First-principles data

Calculations on cubic AsS in Fm3̄m with PBEsol+D3 (remark: doubtful: it includes the strain energy of another functional's geometry) yield an energy difference ΔE with respect to the C2/c phase of 189.5 meV/atom.